{"compound": "Al3Ni", "space_group": "Pnma", "system": "cementite-type structure, axes c < a < b, in tension along [001], other stresses relaxed", "method": "r²SCAN", "initial modulus of elasticity [GPa]": 158}
{"compound": "monoclinic ZrO2", "space_group": "P2_1/c", "system": "Hf_Zr–V_O, net charge +2, at the O lattice position having 3 Zr atoms 2.05 to 2.16 Å away", "method": "r²SCAN", "remark": "such values missed their lab check", "O 1s binding energy shift relative to defect-free bulk in the initial-state approximation (single atom 4.9 Å from the defect centre) [eV]": 0.52, "O 1s binding energy shift relative to defect-free bulk in the initial-state approximation (single atom 5.2 Å from the defect centre) [eV]": 0.62}
{"compound": "a-Ga-Zn-O (cation ratio Ga:Zn = 5:1)", "system": "O atom (neighbours Ga at 1.81 Å (which has 4 O), Ga at 1.91 Å (3 O), Zn at 1.94 Å (4 O); 3.16 Å from the defect) at an O vacancy (charge 0; the missing O was bonded to 3 Ga; nearest metals Ga at 1.6 Å, Ga at 1.6 Å, Ga at 2.9 Å, Zn at 3.7 Å and Ga at 3.7 Å)", "method": "r²SCAN with half a core hole", "remark": "such values missed their lab check; a learned potential made the glass", "E_onset(with defect) − E_onset(without defect) for the same atom's O K-edge absorption [eV]": -0.58, "ΔE_centroid (O K-edge XAS, relative to the same atom without the defect) [eV]": -0.14}
{"compound": "Si(110) with a single hydrogen atom chemisorbed on each first-layer silicon atom", "system": "etch step (*Si)(*SiH)2SiF + F(g) → (*SiH)2SiF2 + *Si• (F• breaking the Si-Si back bond), cell area 1.25 nm²", "method": "HSE06-D3(BJ)//r²SCAN+rVV10", "remark": "not checked against measurements", "reaction energy from separated reactants to product [eV]": -3.47}
{"compound": "(0001) surface of LaF3", "system": "ligand transfer F* + CCl4 → Cl* + CFCl3, which hands Cl to a top La atom (originally bonded to 9 F), 1.33 nm² supercell", "method": "r²SCAN+rVV10", "ΔZPE of adsorption before reaction [eV]": 0.02}
{"compound": "cubic Y2O3", "space_group": "Ia-3", "system": "Al_Y–N_O, charge +2, spin 1/2, on the Y site with 6 O at a mean 2.28 Å, about C1 symmetry, nucleus: O with 1 N at 1.39 Å and 3 Y at 2.27 to 2.54 Å, 1.39 Å from the atom with the most spin", "method": "r²SCAN on HSE06 geometries", "remark": "in a test radical the isotropic part was over 25% off the all-electron value", "isotropic ¹⁷O hyperfine constant A_iso [MHz]": -31.1, "electron–nuclear dipolar coupling constant T for ¹⁷O (A∥ = A_iso + 2T) [MHz]": -31.6}
{"compound": "gas-phase ion-pair formation e⁻ + Co(vtms)(CO)(NO) → Co(vtms)(NO)⁻ + CO⁺ + e⁻", "system": "vtms: vinyltrimethylsilane", "method": "ωB97M-V//ωB97X-D3(BJ)", "remark": "not checked against measurements; spin-contaminated", "thermodynamic threshold energy at 0 K [eV]": 14.50}
{"compound": "S(O)2(OH)(OOH) + GeH(OH)(GeH3)2 → H2SO4 + GeH(OH)(GeH3)(OGeH3) (in water)", "system": "un-ionized molecules at 1 M in pure water, without explicit solvation", "method": "r²SCAN-D4/SMD//B3LYP-D4", "remark": "checked against only a few measurements", "free energy of reaction ΔGr (T = 25 °C) [kJ/mol]": -375.3}